First-principles data

Compound & Space group & Case & Functional & Lowest zone-center optical phonon frequency (negative if imaginary) [cm^-1] \\
\hline
monoclinic CdZn$_{5}$SSe$_{5}$ & Cm, no. 8 & [001]–[010] shear strain: +2.4% & GGA-PBEsol & 38.00 \\
ilmenite-type MnGeO3 & R-3 & - & rigid-ion Morse (force field) & 170.2 \\